DFT results

Q: What does r2SCAN give for NaCu2 (space group Fd-3m) (in the unit cell of NaPt2)?
A: The DOS near E_F (about ±0.2 eV) is 0.308 states/eV per atom, the polycrystalline shear modulus in the Voigt-Reuss-Hill approximation is 23.18 GPa, the Young's modulus (Voigt–Reuss–Hill average) is 55.75 GPa, the elastic tensor component C11 is 59.25 GPa, the elastic tensor component C12 is 17.25 GPa and the elastic tensor component C44 is 24.76 GPa.

Task: estimate the LDA result for In2PSb (space group P3m1) (+0.5% biaxial strain in the (0001) plane).
Answer: DOS near E_F (about ±0.2 eV) 0.058 states/eV per atom, elastic strain energy 0.493 meV/atom and ⟨σ_∥⟩ (tension positive) 0.554 GPa

Task: estimate the PBE result for cubic SrRuO3 (space group Pm-3m).
Answer: DOS near E_F (about ±0.2 eV) 0.548 states/eV per atom, spin polarization near the Fermi level 5.58 % and highest spin moment of any atom 1.009 μB
When SrRuO3 (perovskite, Pnma) is measured, the ordered moment is 1.4 μB (for Ru, neutron diffraction).

Q: What does LDA give for SnGe (space group P63mc) (-2.4% uniaxial strain along [0001])?
A: The DOS near E_F (about ±0.2 eV) is 0.030 states/eV per atom, the elastic strain energy is 6.090 meV/atom and the longitudinal stress in uniaxial tension (+) or compression (−) is -3.012 GPa.